Calculated properties

Compound; System; Theory; Remark; Result
C-doped GaAlAs₂ (P-4m2, 3.12% of As sites substituted, 6.8×10²⁰ cm⁻³); long-range-ordered alloy, regularly spaced neutral dopants, constrained to the pristine r2SCAN cell, no SO coupling; HSE06 on r2SCAN geometries; this method missed its lab check; "BM shift (undoped host, RBA, same hole density p) 0.254 eV; conductivity effective mass of the undoped host with the same number of holes in the rigid-band model 0.470 mₑ; bare plasma frequency ω_p of the pristine host under rigid-band p-type doping to the same carrier density 1.42 eV"
bare ZrO₂(001) (monoclinic, rearranged, 5.6 HCl adsorbed per nm²); removal of one surface atom as H2O(g), 1.07 nm² supercell; RPBE//r2SCAN+rVV10; "not checked against measurements; a rebuilt layer, which a real surface needn't reach; an upper bound"; energy cost of removal at the easiest site found, with any ligands abstracted from the surface 0.75 eV
bare cubic TaN(100), distorted; "C atom (in C2H6N; bonded to 3 H and N; one of 2 alike) of reacted Sn(NMe2)4 (split into C6H18N3Sn (on Ta) and C2H6N (on Ta)), coverage 0.65 per nm²"; RPBE ΔSCF on r2SCAN+rVV10 geometries; "its lab check passed, but had no case like this; the thin slab distorts; the surface is metastable, as it has a lower form; the slab is probably too thin, so it may be 0.4 eV off; other products may be lower"; BE(C 1s) relative to the Fermi edge with single-line experimental calibration 285.93 eV
tetragonal Hf₀.₅Zr₀.₅O₂:Mg,Ta (P42/nmc, 6.25% Mg and 12.5% Ta relative to all cations); relaxed lattice parameters and positions (zero stress), one Hf₁₃Zr₁₃Ta₄Mg₂O₆₄ SQS, no configurational averaging; r2SCAN+rVV10; "not checked against measurements; the tetragonal cell is distorted, and is tetragonal only on average"; "shortest edge length of the pseudo-cubic unit cell 5.042 Å; intermediate pseudocubic lattice parameter 5.057 Å; longest pseudocubic lattice parameter 5.186 Å"